Formula, System, Theory, Remark, "log k (base 10, k in s⁻¹) for the surface reaction from the adsorbed state at 250 °C"
amorphous HfO2 with 6.7 OH per nm², "reaction HfCl4 → HfCl3* + Cl* at a full inhibitor layer of butyl(dimethylamino)dimethylsilane (bound by SiMe2(nBu)(NMe2) + H* → SiC6H15* + C2H7N; 2.5 per nm²), less one molecule per cell,, 1.19 nm² cell, gas at 10 Pa", transition-state theory on rev-vdW-DF2//r2SCAN+rVV10, not checked against measurements; an unconfirmed saddle; one patch of a glass that a learned potential made; with estimated vibrations, -2.5
amorphous SiO2 with 4.1 OH/nm², "reaction O-[C4H12NSi]* + Mo(NMe2)4 → O-Mo(NMe2)3* + [C4H12NSi]NMe2 (Mo(NMe2)4 = tetrakis(dimethylamido)molybdenum) at a full inhibitor layer of bis(dimethylamino)dimethylsilane (bound by SiMe2(NMe2)2 + H* → SiC4H12N* + C2H7N; 2.1 per nm²), less one molecule per cell,, A = 1.45 nm², P = 10 Pa", transition-state theory on rev-vdW-DF2//r2SCAN+rVV10, not checked against measurements; an unconfirmed saddle; one patch of a glass that a learned potential made; the reference layer relaxed to a lower form; the slab has a lower form; with estimated vibrations, -9.1
pristine W(110), "reaction Hf(OtBu)4 → Hf(OtBu)3* + OtBu* (Hf(OtBu)4 = tetrakis(tert-butoxo)hafnium) at a full inhibitor layer of butanethiol (bound by BuSH → C4H9S* + ½ H2; 6.1 per nm²), A = 1.48 nm², P = 10 Pa", transition-state theory on optB88-vdW//r2SCAN+rVV10, "not checked against measurements; a surface atom is drawn up, over an unknown barrier; from a constrained structure, not a true saddle; with estimated vibrations", -86.3
bare Cu(111), "reaction [C4H9S]* + Ru(C6H6)(chd) → [C4H9S]Ru(C6H6)* + chd (Ru(C6H6)(chd) = (benzene)(1,3-cyclohexadiene)ruthenium) at a full inhibitor layer of butanethiol (bound by BuSH → C4H9S* + ½ H2; 6.1 per nm²), 1.48 nm² cell, gas at 10 Pa", transition-state theory on rev-vdW-DF2//r2SCAN+rVV10, "not checked against measurements; from a constrained structure, not a true saddle; with estimated vibrations", -63.8